* hafnium silicate in I41/amd, pair made of nitrogen on the oxygen site and lanthanum on the hafnium site, ground-state structure at each charge state q: HSE06 (remark: the pair may not be bound; not checked against measurements) relaxation volume ΔV_rel of the -2 charge state, Fermi energy at the valence band edge 21.8 Å^3, ΔV_rel (q = -2, EF = EC) 13.9 Å^3, biaxial strain coefficient of the formation energy ((001) plane, tensile strain positive) in charge state -2, Fermi energy at the valence-band maximum -391 meV/%, rate of change of the formation energy with uniaxial-stress tensile strain along [100], q = -2, Fermi energy at the valence band edge, lowest value over orientations -191 meV/%, maximum strain derivative of the defect formation energy over orientations, uniaxial tension along [100], charge state -2, Fermi level at the VBM -181 meV/%